{"compound": "cubic yttrium oxide", "space_group": "Ia3̄", "system": "N substitutional on O, charge +4, C1 symmetry, local vibrational mode: the 2nd highest of 3, an asymmetric O-N-O stretch", "method": "DFT (r2SCAN)", "remark": "its lab check passed, but had no case like this", "harmonic frequency ω [1/cm]": 907, "harmonic vibrational frequency with the defect's ¹⁴N replaced by ¹⁵N [1/cm]": 889}
{"compound": "(101̄0) surface of β-Si₃N₄ bearing 4.5 NH₂ and 4.5 NH per square nanometer", "system": "band of the N-H stretch of NH bonded to two Si (2 modes per cell) at the reacting site after the step N-H* + Hf(NMe2)4 → N-Hf(NMe2)3* + HNMe2, A_cell = 1.3 nm²", "method": "DFT (PBEsol)", "remark": "such values missed their lab check in r2SCAN+rVV10; the product may have lower forms", "intensity-weighted ⟨ν̃_harm⟩ [1/cm]": 3452}
{"compound": "zinc-blende InP", "space_group": "F-43m", "system": "Cd on In's site next to P on In's site, charge -1, C1 symmetry, local vibrational mode: the highest of 10", "method": "PBEsol at r²SCAN's lattice", "harmonic wavenumber for a supercell of 64 lattice sites with single-k-point sampling [1/cm]": 401}
{"compound": "cubic gallium phosphide", "system": "S–N complex (S_P–N_P), charge +1, Cs symmetry, local vibrational mode: the 2nd highest of 3", "method": "DFT (r2SCAN)", "harmonic frequency ω [1/cm]": 477, "harmonic wavenumber for a supercell of 64 lattice sites with single-k-point sampling [1/cm]": 485, "harmonic vibrational frequency with the defect's ¹⁴N replaced by ¹⁵N [1/cm]": 463}
{"compound": "Ir(111) surface with a (2×2) overlayer of O in fcc hollows at 0.25 ML coverage", "system": "band of the Ru-C stretch of CH bonded to two C and Ru (mixed with the skeletal bend at CH bonded to two C and Ru; one mode per cell) at the reacting site after the step RuCp2 → Ru(C5H5)* + C5H5*, A_cell = 1.0 nm²", "method": "rev-vdW-DF2", "remark": "such values missed their lab check in r2SCAN+rVV10; the product may have lower forms", "harmonic frequency ω [1/cm]": 377}
{"compound": "surface-hydroxylated α-Al₂O₃(0001) with bridge-bonded OH at an areal density of 15.3 nm⁻²", "system": "band of the bend of OH bonded to two Al (the higher in wavenumber of 2 such; 2 modes per cell) at the reacting site after the step O-H* + HfBr4 → O-HfBr3* + HBr, A_cell = 1.4 nm²", "method": "r²SCAN+rVV10", "remark": "such values missed their lab check in r2SCAN+rVV10; the product may have lower forms", "intensity-weighted ⟨ν̃_harm⟩ [1/cm]": 939}
{"compound": "(101) surface of α-cristobalite SiO₂ with 4.9 Q³ silanols/nm²", "system": "loss peak (mostly the antisymmetric Si-O stretch of O bonded to two Si) in the infrared difference spectrum (after less before, reacting groups only, field normal to the surface, 20 cm-1 line width) of the step O-SiMe3* + HfCl4 → O-HfCl3* + SiMe3Cl (earlier: SiMe3(NMe2) binds at O-H and loses NMe2 as HNMe2), A_cell = 1.6 nm²", "method": "r²SCAN+rVV10", "remark": "such values missed their lab check in r2SCAN+rVV10; the product may have lower forms", "harmonic frequency ω [1/cm]": 1085}
{"compound": "hydroxylated (1̄11) surface of monoclinic HfO₂ with 2.3 terminal OH/nm² and 2.3 bridging OH/nm²", "system": "band of the bend of OH bonded to two Hf (the lower in wavenumber of 2 such; 2 modes per cell) at the reacting site before the step O-H* + ZrCl4 → O-ZrCl3* + HCl, A_cell = 1.3 nm²", "method": "DFT (PBEsol)", "remark": "such values missed their lab check in r2SCAN+rVV10", "intensity-weighted ⟨ν̃_harm⟩ [1/cm]": 1014}
{"compound": "clean h-La₂O₃(0001) surface", "system": "band of the antisymmetric La-O stretch of O bonded to Hf and three La (one mode per cell) at the reacting site after the step HfCl4 → HfCl3* + Cl*, A_cell = 1.2 nm²", "method": "DFT (PBEsol)", "remark": "such values missed their lab check in r2SCAN+rVV10; other bonds also changed, which the equation doesn't show; the product may have lower forms; less sure, as it couples to atoms that were held", "harmonic frequency ω [1/cm]": 381}
{"compound": "clean Ge(100)-p(2×2) with buckled dimers", "system": "band of the antisymmetric C-H stretch of CH2 bonded to C and N (the lower in wavenumber of 2 such; one mode per cell) at the reacting site after the step Hf(NEtMe)4 → Hf(NEtMe)3* + NEtMe*, A_cell = 1.3 nm²", "method": "rev-vdW-DF2", "remark": "the product may have lower forms", "harmonic frequency ω [1/cm]": 2864}
{"compound": "Si₀.₅Ge₀.₅(100) with each dimer bearing OH at its Si end and H at its Ge end, on alternating sides from dimer to dimer along the row", "system": "band of the antisymmetric deformation of CH3 bonded to Si (6 modes per cell) at the reacting site after the step O-H* + SiMe3(NMe2) → O-SiMe3* + HNMe2, A_cell = 1.2 nm²", "method": "DFT (PBEsol)", "remark": "one random arrangement of the alloy; the product may have lower forms", "intensity-weighted ⟨ν̃_harm⟩ [1/cm]": 1375}
{"compound": "otherwise hydrogen-covered silicon (110) face", "system": "band of the rock of CH3 bonded to Ga (the 2nd highest in wavenumber of 3 such; 2 modes per cell) at the reacting site after the step Ga(CH3)3(g) → Ga(CH3)2* + CH3* (at two bonded surface atoms (bare Si and bare Si)), A_cell = 1.3 nm²", "method": "rev-vdW-DF2", "remark": "the product may have lower forms", "intensity-weighted ⟨ν̃_harm⟩ [1/cm]": 682}
{"compound": "zinc-blende AlAs", "space_group": "F-43m", "system": "vacancy of As next to interstitial H, charge +2, C3v symmetry, local vibrational mode: the 3rd highest of 3, mostly of atoms other than the defect's H, in a phonon gap", "method": "RPBE at r²SCAN's lattice", "remark": "its lab check passed, but had no case like this", "harmonic wavenumber for a supercell of 64 lattice sites with single-k-point sampling [1/cm]": 272}
{"compound": "rhombohedral lanthanum aluminate", "system": "Si–N complex (Si_Al–N_O), charge 0, C1 symmetry, local vibrational mode: the only one, mainly a stretch of Si-N", "method": "HSE06 at r²SCAN's lattice", "remark": "its lab check passed, but had no case like this", "harmonic frequency ω [1/cm]": 860}
{"compound": "pristine Cu(111) slab", "system": "band of the antisymmetric Ru-C stretch of CH bonded to two C and Ru (2 modes per cell) at the reacting site after the step RuCp2 → Ru(C5H5)* + C5H5*, A_cell = 0.9 nm²", "method": "r²SCAN+rVV10", "remark": "such values missed their lab check in r2SCAN+rVV10; the product may have lower forms", "intensity-weighted ⟨ν̃_harm⟩ [1/cm]": 395, "harmonic vibrational frequency upon H-to-D isotopic substitution [1/cm]": 373}
{"compound": "monoclinic zirconia", "space_group": "P2₁/c", "system": "N substitutional on O, charge +2, at a 3-fold site of O, C1 symmetry, local vibrational mode: the only one, mainly a stretch of O-N", "method": "PBEsol at r²SCAN's lattice", "remark": "its lab check passed, but had no case like this", "harmonic frequency ω [1/cm]": 1013}
{"compound": "HfZrO₄ (HZO)", "space_group": "Pc", "system": "O–Si complex (Oᵢ–Si_Hf), polar orthorhombic phase, Hf and Zr in alternate (001) planes, charge -2, at a 3-fold site of O, C1 symmetry, local vibrational mode: the highest of 3 found about its light atoms, mainly a stretch of Si-O", "method": "RPBE at r²SCAN's lattice", "remark": "its lab check passed, but had no case like this", "harmonic frequency ω [1/cm]": 837}
{"compound": "monoclinic gallium oxide", "system": "Cl–Be complex (Cl_O–Be_Ga), charge +2, at a 4-fold site of Ga and a 3-fold site of O, C1 symmetry, local vibrational mode: the 2nd highest of 2", "method": "RPBE at r²SCAN's lattice", "remark": "its lab check passed, but had no case like this; the ground state's spin is unsure; may lie within the host's longitudinal optical band", "harmonic frequency ω [1/cm]": 864}
{"compound": "amorphous InGaZnO₄ surface with 6.9 OH groups per nm²", "system": "band of the Ga-O stretch of O bonded to Al, Ga and In (mixed with the Al-O stretch of O bonded to Al, Ga and In; skeletal bend at In bonded to five O; one mode per cell) at the reacting site after the step O-H* + AlMe3 → O-AlMe2* + CH4, A_cell = 1.2 nm²", "method": "r²SCAN+rVV10", "remark": "such values missed their lab check in r2SCAN+rVV10; one small patch, and a learned potential made the glass; the product may have lower forms", "harmonic frequency ω [1/cm]": 780, "harmonic vibrational frequency upon H-to-D isotopic substitution [1/cm]": 786}
{"compound": "pristine Al(111) slab", "system": "gain peak (mostly the antisymmetric deformation of CH3 bonded to C; the lower in wavenumber of 2 such) in the infrared difference spectrum (after less before, reacting groups only, field normal to the surface, 20 cm-1 line width) of the step Ru(dmbd)(CO)3 → Ru(dmbd)(CO)2* + CO* (dmbd = 2,3-dimethylbutadiene), A_cell = 1.1 nm²", "method": "r²SCAN+rVV10", "remark": "such values missed their lab check in r2SCAN+rVV10; the product may have lower forms", "harmonic frequency ω [1/cm]": 1455}
{"compound": "pristine Mo(110) slab", "system": "band of the C-H stretch of CH3 bonded to three Mo (the 3rd highest in wavenumber of 3 such; one mode per cell) at the reacting site after the step InMe3 → InMe2* + Me*, A_cell = 1.1 nm²", "method": "DFT (PBEsol)", "remark": "such values missed their lab check in r2SCAN+rVV10; the product may have lower forms", "harmonic frequency ω [1/cm]": 2480}
{"compound": "2H-tungsten diselenide", "system": "H–vacancy complex (Hᵢ–Vac_W), 2H polytype, at the measured lattice, charge -2, Cs but nearly C2v symmetry, local vibrational mode: the 2nd highest of 3, an asymmetric W-H-W stretch", "method": "DFT (r2SCAN)", "harmonic frequency ω [1/cm]": 1188, "harmonic frequency with the defect's H replaced by D [1/cm]": 842}
{"compound": "wurtzite zinc oxide", "space_group": "P6₃mc", "system": "S–N complex (S_O–N_O), charge +2, C1 symmetry, local vibrational mode: the 3rd highest of 4, mainly a stretch of Zn-S, in a phonon gap", "method": "PBEsol at r²SCAN's lattice", "remark": "its lab check passed, but had no case like this", "harmonic frequency ω [1/cm]": 318}
{"compound": "one-third dissociated H₂S monolayer on zinc-blende ZnS(110) (one molecule per surface Zn, fragments SH and H)", "system": "band of the rock of SH2 bonded to Zn (mixed with the wag of SH2 bonded to Zn; the higher in wavenumber of 2 such; one mode per cell) at the reacting site after the step S-H* + MoO2Cl2 → S-MoO2Cl* + HCl, A_cell = 1.2 nm²", "method": "r²SCAN+rVV10", "remark": "the product may have lower forms", "harmonic frequency ω [1/cm]": 644, "harmonic vibrational frequency upon H-to-D isotopic substitution [1/cm]": 460}
{"compound": "wurtzite GaN", "space_group": "P63mc", "system": "Be on Ga's site next to Sc on Ga's site, charge 0, Cs symmetry, local vibrational mode: the highest of 5", "method": "DFT (r2SCAN)", "harmonic frequency ω [1/cm]": 803, "harmonic frequency ω with nitrogen-15 substituted for one nitrogen-14 atom at a distance of 1.67 Å from the defect's beryllium [1/cm]": 799}
{"compound": "zinc-blende gallium antimonide", "space_group": "F4̄3m", "system": "H–Si complex (Hᵢ–Si_Sb), charge 0, C3v symmetry, local vibrational mode: the highest of 4, mainly a stretch of Si-H", "method": "DFT (r2SCAN)", "remark": "rough, as the stretch pulls hard on its neighbours", "harmonic frequency ω [1/cm]": 1893, "harmonic wavenumber for a supercell of 64 lattice sites with single-k-point sampling [1/cm]": 1898, "harmonic frequency with the defect's H replaced by D [1/cm]": 1351}
{"compound": "3C-SiC", "space_group": "F-43m", "system": "interstitial Si, 3C polytype, charge 0, C2v symmetry, local vibrational mode: the 2nd highest of 4, mostly of atoms other than the defect's Si", "method": "DFT (r2SCAN)", "remark": "may lie within the host's longitudinal optical band", "harmonic frequency ω [1/cm]": 994, "harmonic frequency with the defect's ²⁸Si replaced by ³⁰Si [1/cm]": 992}
{"compound": "cubic gallium arsenide", "system": "O–B complex (O_As–B_Ga), charge +1, Cs symmetry, local vibrational mode: the highest of 4, mainly a stretch of O-B", "method": "PBEsol at r²SCAN's lattice", "remark": "the structure may be metastable in r2SCAN", "harmonic wavenumber for a supercell of 64 lattice sites with single-k-point sampling [1/cm]": 1278}